Calculated properties

Mn2ZrWO8 (Cmmm, #65) / r²SCAN / largest spin-wave velocity 10 km s⁻¹